Calculated properties

1. tetragonal MnSr2O2F2 (I4/mmm): HSE06 (remark: not the ground state) bulk modulus B0 104 GPa
2. rhombohedral Ba2NCl (R-3m): PBEsol mass per unit volume 5.035 g/cm3, mean nearest-neighbor separation 2.888 Å, unit-cell parameter a 4.046 Å, lattice parameter c 22.62 Å, N-site bond length averaged over the 6 nearest neighbours 2.757 Å